Simulation summary

According to ωB97M-V//ωB97X-D3(BJ), gaseous Zr(NH2)3(NMe2) (name: triamido(dimethylamido)zirconium) has a ΔE for cation relaxation from the neutral equilibrium structure of -0.92 eV.

According to ωB97M-V//ωB97X-D3(BJ), gaseous Sn(vinyl)2 (name: divinyltin) has a ΔE for cation relaxation from the neutral equilibrium structure of -0.40 eV and a negative-ion energy change on relaxing from the neutral's geometry of -0.08 eV.

At the ωB97M-V//ωB97X-D3(BJ) level, gaseous TaMe (name: methyltantalum) shows a ΔE for cation relaxation from the neutral equilibrium structure of -0.02 eV and a negative-ion energy change on relaxing from the neutral's geometry of -0.05 eV.

According to ωB97M-V//ωB97X-D3(BJ), gaseous WF6 (name: tungsten hexafluoride) has a ΔE for cation relaxation from the neutral equilibrium structure of -1.74 eV and a negative-ion energy change on relaxing from the neutral's geometry of -0.48 eV.

According to ωB97M-V//ωB97X-D3(BJ), gaseous BCl2(dmae) (name: dichloro(2-dimethylaminoethoxy)borane) has a ΔE for cation relaxation from the neutral equilibrium structure of -0.57 eV.

According to ωB97M-V//ωB97X-D3(BJ), gaseous ZnH(SiH3) (name: hydrido(silyl)zinc) has a ΔE for cation relaxation from the neutral equilibrium structure of -0.50 eV.

At the ωB97M-V//ωB97X-D3(BJ) level, gaseous Pb(OH) (name: hydroxolead) shows a ΔE for cation relaxation from the neutral equilibrium structure of -0.15 eV and a negative-ion energy change on relaxing from the neutral's geometry of -0.09 eV.

At the ωB97M-V//ωB97X-D3(BJ) level, gaseous RuHF2 (name: difluorohydridoruthenium) shows a ΔE for cation relaxation from the neutral equilibrium structure of -0.31 eV and a negative-ion energy change on relaxing from the neutral's geometry of -0.12 eV.

According to ωB97M-V//ωB97X-D3(BJ), gaseous MoOCl (name: chlorooxomolybdenum) has a ΔE for cation relaxation from the neutral equilibrium structure of -0.19 eV.

According to ωB97M-V//ωB97X-D3(BJ), gaseous InCpMe2 (name: (cyclopentadienyl)dimethylindium) has a ΔE for cation relaxation from the neutral equilibrium structure of -0.56 eV.

According to ωB97M-V//ωB97X-D3(BJ), gaseous IMe (name: 1,3-dimethylimidazol-2-ylidene) has a ΔE for cation relaxation from the neutral equilibrium structure of -0.44 eV.

According to ωB97M-V//ωB97X-D3(BJ), gaseous OsO2Cl2 (name: dichlorodioxoosmium) has a ΔE for cation relaxation from the neutral equilibrium structure of -0.32 eV and a negative-ion energy change on relaxing from the neutral's geometry of -0.39 eV.

At the ωB97M-V//ωB97X-D3(BJ) level, gaseous Ga(acac) (name: (acetylacetonato)gallium) shows a ΔE for cation relaxation from the neutral equilibrium structure of -0.68 eV.

According to ωB97M-V//ωB97X-D3(BJ), gaseous MnBr3 (name: manganese tribromide) (remark: spin-contaminated) has an E(cation//rearranged cation) − E(cation//neutral) of -0.98 eV.

According to ωB97M-V//ωB97X-D3(BJ), gaseous SnMe3(OAc) (name: (acetato)trimethyltin) has a ΔE for cation relaxation from the neutral equilibrium structure of -1.34 eV.

According to ωB97M-V//ωB97X-D3(BJ), gaseous Rh(Me-amd)2 (name: bis(N,N'-dimethylacetamidinato)rhodium) (remark: a ground state's spin is unsure; spin-contaminated) has a ΔE for cation relaxation from the neutral equilibrium structure of -0.16 eV.